DFT results

Crystal; Space group; Case; observed; Functional; Remark; Result
type-II clathrate Ge; Fd-3m; P on Ge's site, site 8a at 0.12 0.12 0.12; Ge (diamond, Fd-3m): defect level below the conduction band 0.013 eV (for P, donor), defect level below the conduction band 0.012 eV (for P, donor); HSE; -; "trap level Et − Ev (+1/0) 1.40 eV; trap depth Ec − Et (+1/0) 0.02 eV"
half-Heusler yttrium platinum antimonide; -; arsenic substituting for antimony, at the allowed chemical potentials that minimize its formation energy; -; r2SCAN with HSE06 band edges; -; ΔHf (EF = E_VBM + Eg/2) 0.40 eV
1T-PtS2; P-3m1; Cl on S's site, in the growth that favours it most; -; r2SCAN+rVV10 with HSE06 band edges; -; ΔHf (EF = E_VBM + Eg/2) 1.40 eV
wurtzite gallium nitride; P63mc; hydrogen–germanium complex (H_i–Ge_Ga); -; HSE; -; "trap level Et − Ev (+2/0) 2.25 eV; trap depth Ec − Et (+2/0) 0.94 eV"
CdIn2SiAs4; I-42m; (0 0 1)-oriented surface, top layer half a layer of In, then 2 As; -; r2SCAN+rVV10; -; isotropic surface stress f (tensile positive) 0.5 N/m
C7H6CoN4; C2/c; -; -; r2SCAN+rVV10; -; "layer exfoliation energy 11.1 meV/Å²; E_exf 18 meV atom⁻¹; single-layer ionisation potential 4.68 eV; χ (monolayer) 2.44 eV; monolayer thickness t (top to bottom atomic plane) 7.44 angstrom"
Y0.5La0.5CoO3; Pnma; random alloy; -; r2SCAN+U; -; "mean nearest-neighbour Y–O distance 2.44 angstrom; mean nearest-neighbour La–O distance 2.55 angstrom"
wurtzite zinc oxide; P63mc; sulfur–silver complex (S_O–Ag_Zn); -; r²SCAN; -; "trap level Et − Ev (+3/0) -0.29 eV; trap level Et − Ev (0/-1) 0.81 eV"
In2O3 (indium(III) oxide); Ia-3; migration of the S_O–V_O pair, bixbyite, charge state +2; -; HSE; -; "three-dimensional migration energy 2.31 eV; highest TS energy among impurity hops 2.19 eV"
monoclinic gallium(III) oxide; -; vacancy–calcium complex (V_O–Ca_Ga); -; PBE0; -; "association energy for Ca_Ga^• + V_O^•• → (Ca_Ga–V_O)^••• (> 0 is attractive) 0.48 eV; association energy for Ca_Ga^× + V_O^•• → (Ca_Ga–V_O)^•• (> 0 is attractive) 0.63 eV; association energy for Ca_Ga′ + V_O^•• → (Ca_Ga–V_O)^• (> 0 is attractive) 1.03 eV; association energy for Ca_Ga′ + V_O^× → (Ca_Ga–V_O)′ (> 0 is attractive) 0.50 eV"
Sc2S3; Fddd; (001) surface, ending in ScS2 over Sc2S2; -; r²SCAN; -; "displacement of surface sulfur atoms away from the middle of the slab 0.04 angstrom; displacement of surface scandium atoms away from the middle of the slab -0.25 angstrom"
Hf3ZrO8; P-1; F on O's site, site 2i at 0.43 0.35 0.83; -; r2SCAN with HSE06 band edges; further charges may be stable; "zero-phonon transition energy for hole capture by the q = 0 defect 4.85 eV; relaxation energy for hole capture in charge state 0 0.78 eV; mean phonon energy Eph for capture of a hole by the 0 charge state 72 meV; S (Huang–Rhys, lower bound) for h⁺ capture at q = 0 10.9; classical barrier height Eb for nonradiative h⁺ capture at q = 0 5.29 eV; emission maximum assuming radiative hole capture by a center of charge 0 4.07 eV"